Gd2OSeF2 [P6_3/m], for T = 600 K by r2SCAN -> κ_lat 1.8 W m⁻¹ K⁻¹, κL (isotopically pure) 1.8 W m⁻¹ K⁻¹, lattice contribution to the thermal conductivity with 100 nm grains 1.5 W m⁻¹ K⁻¹, lattice thermal diffusivity αL 0.74 mm²/s, CV 2.41 MJ/(m³ K), heat-capacity-weighted anharmonic linewidth-to-frequency ratio in percent 4.4